First-principles data

Q: What does r²SCAN give for the (110) face of TiNbCN (I4$_1$md) (9.2 Å film)?
A: The DOS within ~0.2 eV of E$_F$ is 0.289 states/eV per atom.

Q: What does r²SCAN give for the (001) surface of theta-CuGa2 (P4/mmm) (17.3 Å film)?
A: The DOS within ~0.2 eV of E$_F$ is 0.363 states/eV per atom.

Q: What does HISS give for the (100) surface of YPt3As (I4mm) (10.0 Å film)?
A: The DOS within ~0.2 eV of E$_F$ is 0.435 states/eV per atom.

Task: estimate the HSE result for the (110) face of Ti$_2$MoAl (P4/mmm) (11.4 Å film).
Answer: DOS within ~0.2 eV of E$_F$ 0.659 states/eV per atom

Task: estimate the HISS result for the (010) face of Pd$_3$Au$_4$Cu (C2/m) (4.0 Å film).
Answer: DOS within ~0.2 eV of E$_F$ 0.409 states/eV per atom

Task: estimate the r²SCAN result for CaLaRh$_4$In$_2$ (P$\bar{6}$m2).
Answer: DOS within ~0.2 eV of E$_F$ 0.547 states/eV per atom

Task: estimate the r²SCAN result for HfZrTi$_2$As$_2$ (I4mm).
Answer: DOS within ~0.2 eV of E$_F$ 0.455 states/eV per atom

Q: What does vdW-DF-cx give for the (001) face of Ca$_3$Pt$_4$Ga$_2$ (C2/m) (16.9 Å film) (remark: doubtful)?
A: The DOS within ~0.2 eV of E$_F$ is 0.425 states/eV per atom.